formula	space group	system	method	remark	result
Sn₂AsBr	Amm2	at 2 GPa	r²SCAN+rVV10	-	atomic volume 25.9 Å^3/atom
Na₃Cl₂Br	I4/mmm	biaxially strained by +1% in the (110) plane	HSE06@PBE	-	theoretical VBM–CBM gap 5.82 eV
MnZr₂O₅	Cmcm	-	PBE+U	-	atomic volume 14.3 Å^3/atom
zirconium silicon telluride	P4/nmm	uniaxial strain ε = -3% along [110]	r²SCAN+rVV10	doubtful: it relaxed to a cell whose proportions differ from the given one's by over 8%	strain energy Es 11.28 meV per atom; uniaxial stress σ (positive in tension) -5.580 GPa